DFT results

Sc4PdZnAl2 intermetallic [R-3m] / DFT-r2SCAN / bulk modulus: 89 GPa
FrTl3Br8 [P-3m1] / r2SCAN+rVV10 / conduction-band density-of-states effective mass: 0.53 m0 / N_C (300 K): 9.6e+18 per cm³ / gap to the next-higher conduction band: 0.93 eV / hole mass: 8.8 m0 / DOS effective mass m*_DOS (holes): 10 m0 / effective DOS N_v (T = 300 K): 8.2e+20 per cm³
HfRhPtIn intermetallic [I-4m2] / DFT-r2SCAN / elastic modulus c11: 237 GPa / elastic modulus c12: 162 GPa / elastic modulus c13: 159 GPa / elastic modulus c33: 287 GPa / elastic modulus c44: 84.3 GPa / elastic modulus c66: 123 GPa
KTlWF6 (potassium thallium tungsten fluoride) [P-31c] / r2SCAN+U / calculated smallest direct gap: 2.26 eV / calculated electronic band gap E_g with SOC included: 2.14 eV
LiAc2BiO6 (lithium actinium bismuth oxide) [P2_1/c] / DFT-r2SCAN / Ac 5f orbital occupancy per atom: 0.4 / centroid of the occupied Ac 5f PDOS (E_VBM = 0): -1.69 eV / O 2p orbital occupancy per atom: 4.9 / centroid of the occupied O 2p PDOS (E_VBM = 0): -1.46 eV
CoNi3Si2 (cobalt nickel silicide) [Ibam] / DFT-r2SCAN / small-sphere absorption in water over the 400–700 nm range: 16 μm²/μm³ / small-sphere absorption in water over the 700–1350 nm range: 4.0 μm²/μm³
CoNi2Zn4 intermetallic [I4/mmm] / DFT-r2SCAN / net magnetic moment μ: 0.00 Bohr magnetons per atom
C12H8N2O4S2 [C2/c] / r2SCAN+rVV10 shifted to the HSE06 gap / refractive index (589 nm, nearly ⊥ bc plane): 1.77 / b-axis refractive index at 589 nm: 2.19 / principal refractive index at 589 nm (axis inclined 7° to c): 2.35
CaMg2Ti2O7 (calcium magnesium titanium oxide) [Cmc2_1] / DFT-r2SCAN / bulk modulus −V(∂P/∂V): 170 GPa
BiGaTe [Pm] / r2SCAN+rVV10 / mean Bader charge on bismuth atoms: 0.04 e / mean Bader charge on gallium atoms: 0.50 e / mean Bader charge on tellurium atoms: -0.53 e
Ba2ScO3F [I4mm] / DFT-r2SCAN / conduction-band density-of-states effective mass: 0.57 m0 / N_C (300 K): 1.1e+19 per cm³ / gap to the next-higher conduction band: 0.47 eV / hole mass: 2.4 m0 / DOS effective mass m*_DOS (holes): 4.6 m0 / effective DOS N_v (T = 300 K): 2.5e+20 per cm³
Mg2Al3Ge (magnesium aluminum germanide) [R-3m] / DFT-r2SCAN / aluminum 3p density of states at the Fermi energy per eV per aluminum atom: 0.29 / germanium 4s density of states at the Fermi energy per eV per germanium atom: 0.089 / germanium 4p density of states at the Fermi energy per eV per germanium atom: 0.36
CaLa2GeO6 [R-3] / r2SCAN shifted to the HSE06 gap / absorption threshold for vertical transitions at α = 1 μm⁻¹: 6.53 eV / calculated absorption onset energy minus bandgap: 0.26 eV / absorption threshold for vertical transitions at α = 10 μm⁻¹: 6.74 eV / direct-transition absorption coefficient α(589 nm): 0.00 per μm / η_max of an ideal 0.5 μm thick solar cell (direct transitions only): 0.0 %
LiCaCoH6 [F-43m] / r2SCAN shifted to the HSE06 gap / n_∞: 1.90 / high-frequency dielectric constant: 3.63 / refractive index at a wavelength of 589 nm: 1.94 / Abbe number: 34 / absorption threshold for vertical transitions at α = 1 μm⁻¹: 4.81 eV / calculated absorption onset energy minus bandgap: 0.32 eV
Ta4Cu3 intermetallic [P6/mmm] / DFT-r2SCAN / small-sphere absorption in water over the 400–700 nm range: 14 μm²/μm³ / small-sphere absorption in water over the 700–1350 nm range: 4.1 μm²/μm³
Mg2RuZn6 intermetallic [C2/m], 99Ru nuclear gamma resonance (NGR) spectrum / DFT-r2SCAN / Ru isomer shift relative to Ru metal: -0.43 mm/s / quadrupolar coupling constant at the Ru nucleus: -0.24 mm/s / Ru-site V_zz: -3.04 ×10²¹ V/m² / EFG asymmetry (Ru): 0.32